r2SCAN meta-GGA run on K₂HfTe₃O₁₂ [R-3m] finished: V_zz at the K nucleus = -0.22 ×10²¹ V/m², asymmetry parameter of the electric field gradient at K = 0.00, K quadrupolar coupling constant C_Q (absolute value) = 0.316 MHz, highest zero-field quadrupole resonance frequency of the K nuclei = 0.158 MHz, V_zz at the Hf nucleus = -7.82 ×10²¹ V/m², asymmetry parameter of the electric field gradient at Hf = 0.00
r2SCAN meta-GGA run on Cu₃VO₆ [Cmc2₁] finished: shear modulus = 32.8 GPa, modulus of elasticity = 83.4 GPa, Poisson's ratio = 0.27, D_calc = 4.50 g/cm³, inverse volume compressibility = 48.6 GPa, elastic anisotropy (universal index) = 1.8
r2SCAN meta-GGA run on Ba₆Pt₂Ag [R3] finished: mean Ba Bader volume = 45.2 Å3, mean Pt Bader volume = 49.1 Å3, mean Ag Bader volume = 52.4 Å3
r2SCAN+rVV10 shifted to the HSE06 gap run on PtBrCl3 [Cc] finished: refractive index n for 589 nm light polarised nearly normal to the b–c plane = 2.75, n_b(589 nm) = 2.85, n at 589 nm along the indicatrix axis 3° from the crystallographic c axis = 3.04
r2SCAN meta-GGA run on La₂Pd₈As [Amm2] finished: unscreened free-carrier plasma energy ħω_p = 2.88 eV, minimum principal-axis bare plasma energy ħω_p,min = 2.06 eV, plasmonic figure of merit −ε′/ε″ at 633 nm = 0.11, solar absorptance α_s (opaque) = 42 %, visible light transmittance of a 10 nm film = 22 %, hyperbolic bandwidth = 0.00 eV
r2SCAN meta-GGA run on SrZn₂Al₅ [Immm] finished: Zn quadrupolar coupling constant C_Q (absolute value) = 3.93 MHz, highest zero-field quadrupole resonance frequency of the Zn nuclei = 1.11 MHz
r2SCAN meta-GGA run on Mg₃Zr₄ [P6₃/m] finished: ρλ along the worst axis = 41.0 ×10⁻¹⁶ Ω m²
r2SCAN meta-GGA run on Tm₃Ir [Pnma] finished: density of states at the Fermi level with spin-orbit coupling = 0.67 per eV per atom
r2SCAN+U run on Ca₂FeMoO₆ [C2/m] finished: pressure derivative of the band gap = -24.5 meV/GPa, calculated change in band gap per unit volumetric strain = 3.66 eV, calculated hydrostatic deformation potential of the lowest direct gap (dE/d ln V) = 2.41 eV, normalized volume derivative of the magnetic moment, (V/M)(dM/dV) = -0.13, inverse volume compressibility = 149 GPa
r2SCAN meta-GGA run on Mn2Rh [Cmcm] finished: ε_2^inter(3 eV) = 23, ε_2^inter(5 eV) = 7.6
r2SCAN meta-GGA run on Dy₅S₇ [C2/m] finished: average Dy Bader charge = 1.91 e, average S Bader charge = -1.37 e
r2SCAN meta-GGA run on PdAgZn₄ [C2/m] finished: shear modulus = 30.0 GPa, modulus of elasticity = 83.0 GPa, Poisson's ratio = 0.38, D_calc = 9.10 g/cm³, inverse volume compressibility = 117 GPa, elastic anisotropy (universal index) = 14